Computed values

Crystal & Symmetry & Method & ε2^inter(0.5 eV) & ε2^inter(0.75 eV) & ε2^inter(1 eV) & ε2^inter(1.25 eV) & ε2^inter(1.5 eV) & ε2^inter(2 eV) \\
\hline
BaNiAs & Pnma & r2SCAN+rVV10 & 4.7 & 16 & 14 & 11 & 13 & 10 \\